Simulation summary

r2SCAN predicts that MnSn in P6/mmm, hexagonal has a volume-normalized absorption cross section of a small nanosphere in water (400–700 nm) of 16 μm²/μm³ and a volume-normalized absorption cross section of a small nanosphere in water (700–1350 nm) of 4.7 μm²/μm³.

r²SCAN+rVV10 gives Zn(BF4)2 in C2/c, monoclinic an electron density-of-states effective mass of 0.85 m0, an effective density of states in the conduction band at 300 K of 2e+19 per cm³, an energy offset of the second conduction band from the first of 1.44 eV, an effective mass of a hole (m*_h) of 9.4 m0, a DOS effective mass m*_DOS (holes) of 8.5 m0 and a N_V (300 K) of 6.2e+20 per cm³.

r2SCAN predicts that CaMgAgAu in F-43m, cubic has an Im ε_inter at ħω = 3 eV of 1.7 and an Im ε_inter at ħω = 5 eV of 4.0.

r²SCAN+rVV10 shifted to the HSE06 gap predicts that Zn2(O2)F4 in C2/m has a refractive index n (λ → ∞) of 1.47, an optical permittivity ε_opt of 2.17, a refractive index at 589 nm of 1.48, a Δn(λ → ∞) of 0.066, an optical birefringence at 589 nm of 0.068 and an Abbe number V_d of 65.